Calculated properties

PBEsol (partly with r2SCAN force constants) + T-matrix and Boltzmann transport run on 3C-SiC in F-43m, #216, gallium at the carbon position (Ga_C), charge +1, 2 unpaired electrons, no free-carrier scattering (remark: the same calculation in r2SCAN missed its lab check on dopants that give free carriers; the defect's scattering is probably a little low; leaves out scattering by the defect's spin or reorientation; may not be converged in the phonon mesh; rough, as it's largely extrapolated to long waves; rough, as its electronic state depends on the k-points; sensitive to a small gap between the defect's levels) finished: lattice thermal conductivity κL (300 K, 1e21 defects/cm³) = 53.4 W/m·K
r2SCAN + T-matrix and Boltzmann transport run on GaInZnO₄ in R3m, #160, cerium at the gallium position (Ce_Ga), ordered model, charge +1, no free-carrier scattering, averaged over directions (remark: this method missed its lab check on dopants that give free carriers; the defect's scattering is probably a little low; the real, disordered material conducts heat much less well) finished: 300 K lattice thermal conductivity at a defect density of 1E17 cm-3 = 24.0 W/m·K, phonon thermal conductivity at room temperature and a defect density of 1 × 10¹⁸ cm⁻³ = 23.9 W/m·K, κL at room temperature with 1 × 10¹⁹ defects/cm³ = 23.0 W/m·K, lattice thermal conductivity at room temperature for a defect concentration of 1 × 10²⁰ cm⁻³ = 18.9 W/m·K, lattice thermal conductivity κL (300 K, 1e21 defects/cm³) = 11.1 W/m·K